Computed values

Within DFT (PBEsol), manganous oxide (space group R-3m) (ε_biax = -1.5% in the (0001) plane) (remark: doubtful) is found to have a strain energy of 4.209 meV atom⁻¹. CoNiSi2 (space group Pmn21) (ε_biax = -1% in the (100) plane) was studied in GFN1-xTB (tight binding), where its strain energy equals 1.576 meV atom⁻¹ and its average in-plane stress (σ_xx + σ_yy)/2 (tensile > 0) equals -1.580 GPa. Within DFT (PBEsol), Ge2ZrSnO6 (space group R3m) (ε_biax = +2% in the (10-10) plane) is found to have a strain energy of 5.429 meV atom⁻¹ and an average in-plane stress (σ_xx + σ_yy)/2 (tensile > 0) of 3.260 GPa. Within rev-vdW-DF2, RuRh (space group P2/m) (ε_biax = +2.25% in the (010) plane) (remark: doubtful: it includes the strain energy of another functional's geometry) is found to have a strain energy of 36.30 meV atom⁻¹. zinc telluride (space group P63mc) (ε_biax = -1% in the (0001) plane) was studied in Stillinger-Weber (force field), where its strain energy equals 1.528 meV atom⁻¹ and its average in-plane stress (σ_xx + σ_yy)/2 (tensile > 0) equals -0.872 GPa. zinc-blende Si0.5Ge0.5 ((110) plane strained biaxially by +3.6%, remaining dimensions unchanged) was studied in Tersoff (force field), where its strain energy equals 33.84 meV atom⁻¹ and its average in-plane stress (σ_xx + σ_yy)/2 (tensile > 0) equals 6.535 GPa. Within PET-OMat-S (machine-learned potential), ordered Zn0.5Cd0.5SiO3 (space group Cm) (ε_biax = +0.75% in the (010) plane) is found to have a strain energy of 1.266 meV atom⁻¹ and an average in-plane stress (σ_xx + σ_yy)/2 (tensile > 0) of 2.679 GPa. MnCoB8 (space group P2/m) ((001) plane strained biaxially by +3%, remaining dimensions unchanged) was studied in SevenNet-l3i5 (machine-learned potential), where its strain energy equals 19.24 meV atom⁻¹ and its average in-plane stress (σ_xx + σ_yy)/2 (tensile > 0) equals 13.80 GPa. titanium(IV) oxide (space group Pnma) ([100]–[001] shear strain: +2.25%) was studied in PET-OMat-S (machine-learned potential), where its strain energy equals 0.598 meV atom⁻¹ and its shear stress equals 0.478 GPa. monoclinic Ba2BiTaO6 (ε_biax = -1% in the (100) plane) was studied in PET-OMAD-S (machine-learned potential), where its strain energy equals 2.760 meV atom⁻¹ and its average in-plane stress (σ_xx + σ_yy)/2 (tensile > 0) equals -2.849 GPa. An ultrathin sheet of ordered Hf0.4Zr0.6S2 (isotropic in-plane strain of -2.4%) was studied in DFT (PBE), where its strain energy equals 13.44 meV atom⁻¹ and its mean in-plane 2D stress (positive = tensile) equals -2.426 N/m. Within GFN1-xTB (tight binding), W2SSe3 (space group P3m1) (+1.5% biaxial strain in the (0001) plane) is found to have a strain energy of 5.293 meV atom⁻¹ and an average in-plane stress (σ_xx + σ_yy)/2 (tensile > 0) of 3.007 GPa. Within rigid-ion Morse (force field), K2NiF4-type Ca2SiO4 (space group I4/mmm) (+2% biaxial strain in the (110) plane, other dimensions held) is found to have a strain energy of 11.46 meV atom⁻¹ and an average in-plane stress (σ_xx + σ_yy)/2 (tensile > 0) of 7.889 GPa. PbCaSb4O12 (space group P-31m) (+2% [1-100] uniaxial strain, lateral dimensions fixed) was studied in DFT (PBEsol) (remark: doubtful), where its strain energy equals 3.782 meV atom⁻¹. Within DFT (PBEsol), BaSb2 (space group P21/m) (uniaxial [001] strain of -1.2%) is found to have a strain energy of 0.360 meV atom⁻¹ and a tension-positive uniaxial stress of -0.278 GPa. Within PET-OMat-S (machine-learned potential), Ba4OBr6 (space group P63mc) (-2.25% [0001] uniaxial strain, lateral dimensions fixed) is found to have a strain energy of 2.027 meV atom⁻¹ and a tension-positive uniaxial stress of -0.823 GPa. Ga5AlPAs5 (space group P3m1) (uniaxial [1-100] strain of +1.5%) was studied in GFN1-xTB (tight binding), where its strain energy equals 1.275 meV atom⁻¹ and its tension-positive uniaxial stress equals 1.201 GPa. Within r2SCAN meta-GGA, SnPbGe2 (space group Pmn21) ((001) plane strained biaxially by -3%, remaining dimensions unchanged) (remark: doubtful) is found to have a strain energy of 21.26 meV atom⁻¹. Within PET-MAD-S 1.6 (machine-learned potential), W2NbMoGe2Si6 (space group Pm) (+2% biaxial strain in the (001) plane) is found to have a strain energy of 12.84 meV atom⁻¹ and an average in-plane stress (σ_xx + σ_yy)/2 (tensile > 0) of 7.202 GPa. SrZrPd4Ga4 (space group P4mm) ((001) plane strained biaxially by -4.5%, remaining dimensions unchanged) was studied in PET-OMat-S (machine-learned potential), where its strain energy equals 49.19 meV atom⁻¹ and its average in-plane stress (σ_xx + σ_yy)/2 (tensile > 0) equals -10.38 GPa. rutile magnesium difluoride (space group P42/mnm) (uniaxial [100] strain of -4.5%) was studied in DFT (PBEsol), where its strain energy equals 5.315 meV atom⁻¹ and its tension-positive uniaxial stress equals -3.164 GPa. Within MACE-MPA-0 (machine-learned potential), Pt3PdSi2 (space group Amm2) (+2% biaxial strain in the (010) plane) is found to have a strain energy of 5.856 meV atom⁻¹ and an average in-plane stress (σ_xx + σ_yy)/2 (tensile > 0) of 1.537 GPa. Within SevenNet-0 (machine-learned potential), PtPdSi2 (space group Pmn21) (ε_biax = -1% in the (001) plane) is found to have a strain energy of 1.181 meV atom⁻¹ and an average in-plane stress (σ_xx + σ_yy)/2 (tensile > 0) of -1.242 GPa. ordered Hf0.5Ti0.5N (space group Pmmn) (ε_biax = -1.5% in the (001) plane) was studied in PET-OMAD-S (machine-learned potential), where its strain energy equals 8.003 meV atom⁻¹ and its average in-plane stress (σ_xx + σ_yy)/2 (tensile > 0) equals -8.273 GPa.